Simulation summary

Within r2SCAN+rVV10, one H2 molecule on free-standing graphene with a 16-atom hole (four rings, fused as in pyrene) whose 10 rim atoms are replaced by O (in its physisorption well) is found to have a maximum displacement d_max of any atom in the sheet of 0.01 Å and a total magnetic moment of 0.00 Bohr magnetons.